DFT results

formula, space group, system, functional, "nearest-neighbour distance d_NN of Sn (neighbour: Se), charge +4 [Å]", Sn dopant offset from the lattice site at q = +4 [Å], "nearest-neighbour distance d_NN of Sn (neighbour: Se), charge 0 [Å]", Sn dopant offset from the lattice site at q = 0 [Å], "nearest-neighbour distance d_NN of Sn (neighbour: Sb), charge -2 [Å]", Sn dopant offset from the lattice site at q = -2 [Å]
orthorhombic Sb2Se3, Pnma, "Sn on Se's site, on the 4c site with 3 Sb neighbours at a mean 2.87 Å", HSE06 hybrid DFT, 2.66, 1.59, 2.78, 0.70, 2.86, 0.26